PBEsol gives HfZrO4 (hafnium zirconate) (Pmmn, orthorhombic) (biaxially strained by +2% in the (001) plane, cell otherwise fixed) a mean NN distance of 2.084 Å, a smallest first-neighbour distance of zirconium of 2.088 Å and a distance from Zr to its farthest first-shell neighbor of 2.089 Å.